First-principles data

1. rhombohedral Cu2BaSi (R3m, No. 160): DFT (r2SCAN) density of states within about 0.2 eV of the Fermi level 0.486 states/eV per atom, mean Fermi velocity 4.691 10⁵ m/s
2. orthorhombic Co2Cr (Cmcm, No. 63), (001) in-plane biaxial strain of +1%: r2SCAN+rVV10 density of states within about 0.2 eV of the Fermi level 1.060 states/eV per atom, energy relative to the unstrained cell 3.837 meV/atom, mean in-plane stress, positive in tension 5.822 GPa
3. cubic V2LaRbO6 (Fm-3m, No. 225): DFT (r2SCAN) density of states within about 0.2 eV of the Fermi level 0.339 states/eV per atom
4. tetragonal cobalt monoboride (I41/amd, No. 141): r2SCAN-L density of states within about 0.2 eV of the Fermi level 0.682 states/eV per atom